Calculated properties

r2SCAN+rVV10 gives CuS₂O₅ in C2/c a m* of holes at 3° from the c-axis of 1.1 m0, a mh* (∥ b) of 11 m0 and a m* of holes at 3° from the normal to (100) of 12 m0.
r2SCAN + SOC gives TlBa₂TaO₆ in I4/m a r2SCAN band gap with spin-orbit coupling of 2.72 eV.
r2SCAN meta-GGA gives Cs₂CrH₅ in P4/mmm an effective mass of conduction electrons within the a–b plane of 4.6 m0 and a me* along c of 0.42 m0.
r2SCAN meta-GGA predicts that Ni₅AuSe₈ in F4̄3m has a dNN(Ni–Se) of 2.35 Å and a dNN(Au–Se) of 2.48 Å.
r2SCAN meta-GGA predicts that Ca₂Au₂Al in C2/m has a Ca 3d PDOS at EF (states/eV/Ca atom) of 0.53, an Au 5d PDOS at EF (states/eV/Au atom) of 0.087 and an Al 3p PDOS at EF (states/eV/Al atom) of 0.94.
r2SCAN meta-GGA predicts that PbCeF6 in P2/c has a number of 6s electrons per lead atom in filled states of 1.9, a barycentre of the filled part of the Pb 6s band referenced to the valence band edge Ev of -3.88 eV, a number of 6p electrons per lead atom in filled states of 0.6, a barycentre of the filled part of the Pb 6p band referenced to the valence band edge Ev of -3.16 eV, a number of 5d electrons per cerium atom in filled states of 1.1 and a barycentre of the filled part of the Ce 5d band referenced to the valence band edge Ev of -3.34 eV.
r2SCAN+rVV10 gives BaSbSe₂F in P4/nmm a mh (∥ ab) of 0.052 m0 and a hole effective mass along [001] of 12 m0.
r2SCAN+rVV10 predicts that Rb₂CeBr₂Cl₄ in I4/mmm has an atomic volume of 32 Å3/atom.